{"formula": "In4Te2SeS", "sg": "P3m1", "xc": "r2SCAN+D3(BJ)-ATM+SOC", "average electron effective mass [m0]": 0.09}